Simulation summary

Within r²SCAN+rVV10, tricarbonyl(trimethylenemethane)ruthenium adsorbed on a full inhibitor layer of CF3COOH (bound by CF3COOH → C2O2F3* + ½ H2; 6.3 per nm²) on bare Ru(0001) slab (supercell area of 1.57 nm²) is found to have a shortest C–F distance between the molecule and an inhibitor (C in the molecule, F in the inhibitor) of 3.08 Å, a Ru height of the precursor above the pristine layer's top heavy atom of 4.2 Å and a net molecular charge in the adsorbed state (Bader partitioning) of 0.03 e. Mo(CO)6 adsorbed on a full inhibitor layer of CF3COOH (bound by CF3COOH + OH* → C2O2F3* + H2O; 3.6 per nm²) on amorphous Al$_{2}$O$_{3}$ with 7.2 OH/nm² (supercell area of 1.11 nm²) was studied in r²SCAN+rVV10 (remark: one patch of a glass that a learned potential made; the slab has a lower form), where its shortest C–F distance between the molecule and an inhibitor (C in the molecule, F in the inhibitor) equals 2.97 Å, its Mo height of the precursor above the pristine layer's top heavy atom equals 0.8 Å and its net molecular charge in the adsorbed state (Bader partitioning) equals 0.01 e.